compound & system & theory & remark & decadic logarithm of the uptake rate ratio r(Mo(110))/r(Si$_3$N$_4$) at 150 °C & decadic logarithm of the uptake rate ratio r(Mo(110))/r(Si$_3$N$_4$) at 250 °C & decadic logarithm of the uptake rate ratio r(Mo(110))/r(Si$_3$N$_4$) at 350 °C \\
\hline
bare Mo(110) versus amorphous Si3N4 with 4.3 NH2 and 4.3 NH per nm² & initial uptake of bis(tert-butylimido)bis(dimethylamido)molybdenum with no inhibitor, precursor at 10 Pa & transition-state theory on rev-vdW-DF2//r2SCAN+rVV10 (no better than guessing on published processes) & this method missed its lab check on sticking probabilities; first steps on ideal surfaces, not a film's selectivity; one patch of a glass that a learned potential made; the slab has a lower form; this approach missed its lab check on selectivity; uptake on Mo(110) may be too high & 6.9 & 7.3 & 7.6 \\